Q: What does r2SCAN+U give for Cs₇V₂F₁₁ (No. 174)?
A: The formation energy from the elements is -2.8 eV per atom.

Task: estimate the r2SCAN+U result for Fe2OF4·2H2O (Cmce).
Answer: formation energy from the elements -1.8 eV per atom

Q: What does r2SCAN give for TlBa₂SbO₆ (No. 12)?
A: The volume is 15 Å^3/atom.

Task: estimate the r2SCAN+rVV10 result for TiMnIrPt (F-43m).
Answer: formation energy from the elements -0.7 eV per atom